First-principles data

zinc-blende GaAs (F-43m), C on As's site, in the growth that favours it most, with chemical potentials relative to the elements of 0 eV for C and -0.9 eV for As | r²SCAN with HSE06 band edges + a hydrogenic model with r²SCAN's band mass (remark: not checked against measurements) | formation energy with Fermi level at valence band top (charge 0) 2.18 eV
ordered inverse spinel zinc orthostannate (P4_122, tetragonal), interstitial K, best-case growth conditions for incorporation, μ_K = -1.5 eV with the elemental standard state as zero | r²SCAN with HSE06 band edges (remark: a lower state may be missing; not checked against measurements) | formation energy with Fermi level at valence band top (charge +1) 0.80 eV | formation energy with Fermi level in mid gap 2.43 eV
α-Si3N4 (P31c), La on Si's site, on the 6c site with 4 N neighbours at a mean 1.74 Å, in the growth that favours it most, with chemical potentials relative to the elements of -3.27 eV for La and -1.6 eV for Si | r²SCAN with HSE06 band edges (remark: not converged with the cell's size; an unsure finite-size correction; not checked against measurements) | formation energy with Fermi level at valence band top (charge +3) 4.20 eV
boron carbide (Cm, monoclinic), interstitial As, best-case growth conditions for incorporation, μ_As = -0.51 eV with the elemental standard state as zero | r²SCAN with HSE06 band edges (remark: a lower state may be missing; not checked against measurements) | formation energy with Fermi level at valence band top (charge 0) 9.07 eV | formation energy with Fermi level at valence band top (charge -1) 10.91 eV | formation energy with Fermi level at valence band top (charge -2) 14.74 eV | formation energy with Fermi level at valence band top (charge -3) 17.89 eV
CuAu-I Ga0.5Al0.5As, Pt on the Ga site, alloy with ordered site occupancies, growth conditions best suited to forming the defect, μ_Pt − μ_Pt(elemental) = -1.24 eV, μ_Ga − μ_Ga(elemental) = -0.64 eV | r²SCAN with HSE06 band edges (remark: not checked against measurements) | formation energy with Fermi level at valence band top (charge +2) 2.31 eV | formation energy with Fermi level at valence band top (charge +1) 2.36 eV | formation energy with Fermi level at valence band top (charge 0) 2.80 eV | formation energy with Fermi level at valence band top (charge -1) 3.69 eV | formation energy with Fermi level at valence band top (charge -2) 5.21 eV | formation energy with Fermi level at valence band top (charge -3) 7.44 eV
wurtzite cadmium selenide (P6_3mc, hexagonal), Sn on the Cd site, growth conditions chosen to minimise the dopant's formation energy, chemical potentials of -0.58 eV (Sn) and -1.08 eV (Cd) referenced to the elements | r²SCAN+rVV10 with HSE06 band edges (remark: not checked against measurements) | formation energy with Fermi level at valence band top (charge +2) -1.11 eV | formation energy with Fermi level at valence band top (charge 0) 1.02 eV
GeAsSe (Pnna, orthorhombic), N on the Se site, growth conditions chosen to minimise the dopant's formation energy, chemical potentials of -1.03 eV (N) and -0.5 eV (Se) referenced to the elements | r²SCAN+rVV10 with HSE06 band edges (remark: not checked against measurements) | formation energy with Fermi level at valence band top (charge +1) 2.65 eV | formation energy with Fermi level at valence band top (charge 0) 3.04 eV | formation energy with Fermi level at valence band top (charge -1) 3.81 eV | formation energy with Fermi level in mid gap 2.67 eV
wurtzite aluminum nitride, interstitial B, best-case growth conditions for incorporation, μ_B = 0 eV with the elemental standard state as zero | r²SCAN with HSE06 band edges (remark: a lower state may be missing; not checked against measurements) | formation energy with Fermi level at valence band top (charge +2) -0.16 eV | formation energy with Fermi level at valence band top (charge +1) 2.47 eV | formation energy with Fermi level at valence band top (charge 0) 6.48 eV | formation energy with Fermi level at valence band top (charge -1) 10.97 eV | formation energy with Fermi level at valence band top (charge -2) 16.09 eV | formation energy with Fermi level in mid gap 5.27 eV
zinc-blende InAs (F-43m), interstitial P, in the growth that favours it most, with chemical potentials relative to the elements of 0 eV for P | r²SCAN+rVV10 with HSE06 band edges + a hydrogenic model with r²SCAN's band mass (remark: a lower state may be missing; not checked against measurements) | formation energy with Fermi level at valence band top (charge 0) 2.58 eV
alpha-SnO (P4/nmm), In on Sn's site, in the growth that favours it most, with chemical potentials relative to the elements of -0.38 eV for In and 0 eV for Sn | r²SCAN+rVV10 with HSE06 band edges (remark: an unsure finite-size correction; not checked against measurements) | formation energy with Fermi level at valence band top (charge -1) 0.69 eV | formation energy with Fermi level in mid gap 0.56 eV
4H-silicon carbide (P6_3mc, hexagonal), Zr on the C site, 2a site, 4-fold coordinated by Si, average neighbour distance 1.89 Å, at the chemical potentials giving the lowest formation energy, μ_Zr = -1.96 eV and μ_C = -0.58 eV referenced to the elements | r²SCAN with HSE06 band edges (remark: not converged with the cell's size; an unsure finite-size correction; not checked against measurements) | formation energy with Fermi level at valence band top (charge +4) 5.53 eV | formation energy with Fermi level at valence band top (charge +3) 5.80 eV
ordered Hf0.5Zr0.5O2 (Cmmm, orthorhombic), La on the Zr site, growth conditions chosen to minimise the dopant's formation energy, chemical potentials of -8.08 eV (La) and -9.04 eV (Zr) referenced to the elements | r²SCAN with HSE06 band edges (remark: the host itself is unstable; the chemical potentials are unsure; not checked against measurements) | formation energy with Fermi level at valence band top (charge +1) 3.17 eV | formation energy with Fermi level at valence band top (charge -1) 3.70 eV | formation energy with Fermi level in mid gap 1.06 eV
alpha-aluminum fluoride, interstitial H, best-case growth conditions for incorporation, μ_H = -0.71 eV with the elemental standard state as zero | r²SCAN with HSE06 band edges (remark: not checked against measurements) | formation energy with Fermi level at valence band top (charge +1) -3.25 eV | formation energy with Fermi level at valence band top (charge 0) 3.40 eV | formation energy with Fermi level at valence band top (charge -1) 11.42 eV | formation energy with Fermi level in mid gap 2.01 eV
2H-molybdenum ditelluride, interstitial Al, best-case growth conditions for incorporation, μ_Al = -0.78 eV with the elemental standard state as zero | r²SCAN+rVV10 with HSE06 band edges (remark: a lower state may be missing; not checked against measurements) | formation energy with Fermi level at valence band top (charge +2) 1.71 eV | formation energy with Fermi level at valence band top (charge +1) 1.90 eV | formation energy with Fermi level in mid gap 2.49 eV
zinc-blende GaSb (F-43m), Cr on Ga's site, in the growth that favours it most, with chemical potentials relative to the elements of -0.08 eV for Cr and -0.19 eV for Ga | r²SCAN+rVV10 with HSE06 band edges (remark: an unsure finite-size correction; a lower state may be missing; the defect may not keep this charge in a larger cell; not checked against measurements) | formation energy with Fermi level at valence band top (charge +1) 1.81 eV
zirconium silicate (I4_1/amd, tetragonal), P on the Zr site, growth conditions chosen to minimise the dopant's formation energy, chemical potentials of 0 eV (P) and -4.62 eV (Zr) referenced to the elements | r²SCAN with HSE06 band edges (remark: not checked against measurements) | formation energy with Fermi level at valence band top (charge +1) 3.44 eV | formation energy with Fermi level at valence band top (charge 0) 6.22 eV | formation energy with Fermi level at valence band top (charge -1) 8.84 eV | formation energy with Fermi level at valence band top (charge -2) 14.87 eV | formation energy with Fermi level in mid gap 5.62 eV